Within r2SCAN+U, BaFeSi₄O₁₀ in P4/nmm is found to have an electron mass (in the ab plane) of 0.51 m_e and an electron mass (along c) of 0.59 m_e.

Within r2SCAN meta-GGA, Ca₂AlF₇ in Pnma is found to have an electron mass (along a) of 0.59 m_e, an electron mass (along c) of 0.62 m_e and an electron mass (along b) of 0.65 m_e.

Within r2SCAN+U+rVV10, RbMnI₂Br in I4cm is found to have an electron mass (in the ab plane) of 0.95 m_e and an electron mass (along c) of 1.6 m_e.

Within r2SCAN meta-GGA, Ca2EuV2O8 in R-3m is found to have an electron mass (in the ab plane) of 1.9 m_e and an electron mass (along c) of 2.6 m_e.

Tl₃Ge₂Br₇ in I4/mmm was studied in r2SCAN+rVV10, where its electron mass (in the ab plane) equals 0.16 m_e and its electron mass (along c) equals 13 m_e.

NaLi₃(NH₂)₄ in I-4 was studied in r2SCAN meta-GGA, where its electron mass (in the ab plane) equals 0.59 m_e and its electron mass (along c) equals 0.51 m_e.

Cm(OH)₂F in P2₁/m was studied in r2SCAN meta-GGA, where its electron mass (along b) equals 0.52 m_e, its electron mass (at 14° from the normal to the ab plane) equals 0.55 m_e and its electron mass (at 14° from a) equals 0.60 m_e.

corundum-type Lu₂S₃ was studied in r2SCAN meta-GGA, where its electron mass (in the ab plane) equals 0.78 m_e and its electron mass (along c) equals 2.1 m_e.